Computed values

Task: estimate the transition-state theory on rev-vdW-DF2//r2SCAN+rVV10 result for the reaction O-H* + MoCl5 → O-MoCl4* + HCl at a full inhibitor layer of ethanol (bound by EtOH + OH* → C2H5O* + H2O; 3.4 per nm²), less one molecule per cell, on amorphous SiO2 with 4.1 OH per 100 Å² of surface (in-plane cell area 1.45 nm², pressure of the gas 10 Pa) (remark: not checked against measurements; from a constrained structure, not a true saddle; one patch of a glass that a learned potential made; the slab has a lower form; with estimated vibrations).
Answer: log10(r_net / s⁻¹) per site at 250 °C, competing reactions neglected 1.6, log10(r_net / s⁻¹) per site at 400 °C, competing reactions neglected 1.1 and log10(r_net / s⁻¹) per site at 550 °C, competing reactions neglected 0.9